Simulation summary

According to r2SCAN+D3(BJ), CSe₂ in P4₂/mnm, no. 136 has a theoretical VBM–CBM gap of 2.49 eV.
According to PBEsol, Sn₂Mo₁₅Se₁₉ in R3̄c, no. 167 (-3% biaxial strain in the (0001) plane, other dimensions held) has a lowest ω_opt(Γ) (< 0 if imaginary) of 30.44 cm⁻¹.